Computed values

gallium aluminum arsenide GaAlAs2 [Cm, no. 8], uniaxial [100] strain of +1.6%, laterally clamped
functional: LDA
harmonic mean of the directional hole effective masses: 0.128 m_e

magnesium cadmium oxide Mg3CdO4 [Pm-3m, no. 221], biaxial ε∥ = -1%, (001) plane
functional: PBEsol
remark: doubtful
harmonic mean of the directional hole effective masses: 0.697 m_e

chalcopyrite AgInS2 [I-42d], -3% biaxial strain in the (110) plane, other dimensions held
functional: r²SCAN
harmonic mean of the directional hole effective masses: 0.362 m_e
strain energy Es: 19.17 meV/atom
avg. in-plane stress (+ = tension): -4.407 GPa

Tl2TeCl6 [Fm-3m, no. 225], uniaxially strained by -2% along [001]
functional: LDA
remark: doubtful
harmonic mean of the directional hole effective masses: 2.391 m_e

AgGaSeS [I212121, no. 24], biaxial ε∥ = -1%, (001) plane
functional: r²SCAN
harmonic mean of the directional hole effective masses: 0.410 m_e
strain energy Es: 0.897 meV/atom
avg. in-plane stress (+ = tension): -0.593 GPa

magnesium cadmium zinc oxide MgCdZn4O6 [P3m1, no. 156]
functional: PBEsol
harmonic mean of the directional hole effective masses: 0.557 m_e
Hill shear modulus: 34.16 GPa
Hill Young's modulus EH: 94.27 GPa
elastic modulus C11: 178.4 GPa
elastic modulus C12: 106.9 GPa

indium gallium aluminum oxide InGaAl2O6 [Cm, no. 8], biaxial ε∥ = -3%, (010) plane
functional: PBEsol
harmonic mean of the directional hole effective masses: 2.411 m_e
strain energy Es: 21.73 meV/atom
avg. in-plane stress (+ = tension): -10.63 GPa

YMn2O4 [C2/c]
functional: PBE
remark: not the ground state; doubtful
harmonic mean of the directional hole effective masses: 1.953 m_e